DFT results

According to MACE-MPA-0 (machine-learned potential), NaHgN<sub>3</sub>O<sub>6</sub> in R3, rhombohedral has a C<sub>44</sub> of 4.88 GPa, a Poisson's ratio ν<sub>H</sub> in the Hill approximation of 0.402, a longitudinal sound speed in the polycrystalline material of 2.334 km/s, a polycrystalline transverse sound velocity of 0.944 km/s and a Debye temperature Θ<sub>D</sub> from the average sound velocity of 125.4 K.
According to rMS-RPBEl, Fe<sub>5</sub>CoRh<sub>2</sub> in I4/mmm, tetragonal (under biaxial strain of -1.5% in the (001) plane) has a magnetization M of 2.29 μB/atom.
According to r²SCAN+D3(BJ), Mo<sub>2</sub>Se<sub>3</sub>Te in P-1, triclinic (ordering with P-1 symmetry, 41% of pairs unlike) has a mass density of 6.883 g/cc, a nearest-neighbor distance averaged over all atoms of 2.561 Å, a unit cell dimension a of 6.627 Å, a length of lattice vector b of 6.936 Å and a length of lattice vector c of 7.406 Å.
At the PET-MAD-S 1.6 (machine-learned potential) level, Hg2Cd4S3Se3 in P3m1 (+1.6% biaxial strain in the (0001) plane) shows a strain energy per atom of 3.733 meV per atom and a half-trace of the in-plane stress tensor (compression negative) of 1.364 GPa.